DFT results

compound & symmetry & functional & energy of formation [eV/atom] \\
\hline
monoclinic Ba$_6$Au$_3$Sb & P2$_1$/m, No. 11 & DFT-r2SCAN & -0.78 \\
AcMgGa2 & Pnma & DFT-r2SCAN & -0.57 \\